Calculated properties

According to DD-r2SCAN, P at the N position in β-Si₃N₄ (N site with 3 Si ligands, mean bond length 1.74 Å, net spin moment 1 μB when the charge is +1 and 0 μB when it is 0, metastable geometry at charge +1) (remark: one charge is never the lowest (negative U); such values missed their lab check) has a vertical emission energy if radiative (electron capture at charge +1) of 4.46 eV, a vertical photoionization energy (electron release from charge 0) of 6.66 eV, a vertical emission energy if radiative (hole capture at charge 0) of 0.29 eV and a vertical photoionization energy (hole release from charge +1) of 2.49 eV.

At the r²SCAN level, Cd at the Al position in wurtzite AlN in P6₃mc (total spin moment of 1 μB in the 0 charge state and 0 μB in the -1 charge state) (remark: such energies were too low in their lab check) shows a vertical emission energy if radiative (electron capture at charge 0) of 3.77 eV, a vertical photoionization energy (electron release from charge -1) of 4.68 eV, a vertical emission energy if radiative (hole capture at charge -1) of 0.22 eV and a vertical photoionization energy (hole release from charge 0) of 1.13 eV.

At the HISS level, substitutional Rh in Si-I (total spin moment of 0 μB in the +1 charge state and 1 μB in the 0 charge state) (remark: such values missed their lab check) shows a vertical emission energy if radiative (electron capture at charge +1) of 0.54 eV, a vertical photoionization energy (electron release from charge 0) of 0.93 eV, a vertical emission energy if radiative (hole capture at charge 0) of 0.49 eV and a vertical photoionization energy (hole release from charge +1) of 0.88 eV.

At the HISS level, an interstitial C atom in monoclinic HfO₂ (N↑ − N↓ equivalent to 0 μB at q = +4 and 1 μB at q = +3, higher-lying local minimum at q = +4) (remark: one charge is never the lowest (negative U); the host also self-traps holes; such values missed their lab check) shows a vertical emission energy if radiative (hole capture at charge +3) of 0.59 eV and a vertical photoionization energy (hole release from charge +4) of 5.20 eV.

According to r²SCAN, Ir at the Si position in α-quartz SiO₂ (N↑ − N↓ equivalent to 0 μB at q = +1 and 1 μB at q = 0, higher-lying local minimum at q = 0) (remark: such energies were too low in their lab check) has a vertical emission energy if radiative (electron capture at charge +1) of 3.42 eV, a vertical photoionization energy (electron release from charge 0) of 5.91 eV, a vertical emission energy if radiative (hole capture at charge 0) of 0.70 eV and a vertical photoionization energy (hole release from charge +1) of 3.19 eV.

At the HISS level, N on the Ga site in wurtzite GaN in P6₃mc (total spin moment of 1 μB in the +1 charge state and 0 μB in the 0 charge state) (remark: such values missed their lab check) shows a vertical emission energy if radiative (electron capture at charge +1) of 1.13 eV, a vertical photoionization energy (electron release from charge 0) of 2.61 eV, a vertical emission energy if radiative (hole capture at charge 0) of 1.45 eV and a vertical photoionization energy (hole release from charge +1) of 2.92 eV.

At the HSE06 level, a vacancy on the O sublattice in beta-Ga₂O₃ in C2/m (O site with 3 Ga ligands, mean bond length 1.91 Å, net spin moment 0 μB when the charge is +2 and 1 μB when it is +1, metastable geometry at charge +2) (remark: one charge is never the lowest (negative U); the host also self-traps holes; such energies were too low in their lab check) shows a vertical emission energy if radiative (hole capture at charge +1) of 1.31 eV.

At the HISS level, interstitial O in 4H-SiC in P63mc (net spin 1 μB at charge -1 and 0 μB at charge -2, in a metastable form at charge -1) (remark: one charge is never the lowest (negative U); such values missed their lab check) shows a vertical emission energy if radiative (electron capture at charge -1) of 0.63 eV, a vertical photoionization energy (electron release from charge -2) of 3.27 eV, a vertical emission energy if radiative (hole capture at charge -2) of 0.41 eV and a vertical photoionization energy (hole release from charge -1) of 3.06 eV.

At the DD-r2SCAN level, Ni on Si's site in zinc-blende SiGe in F-43m (an ordered alloy, net spin 1 μB at charge +1 and 2 μB at charge 0) (remark: the same atoms are lower as another defect; the spin is unsure; such values missed their lab check) shows a vertical emission energy if radiative (electron capture at charge +1) of 0.98 eV, a vertical photoionization energy (electron release from charge 0) of 1.06 eV and a vertical photoionization energy (hole release from charge +1) of 0.12 eV.

At the HSE06 level, an interstitial H atom in monoclinic ZrO₂ (N↑ − N↓ equivalent to 1 μB at q = 0 and 0 μB at q = -1, higher-lying local minimum at q = -1) (remark: one charge is never the lowest (negative U); a lower electronic state was found; the host also self-traps holes; such energies were too low in their lab check) shows a vertical emission energy if radiative (hole capture at charge -1) of 4.57 eV.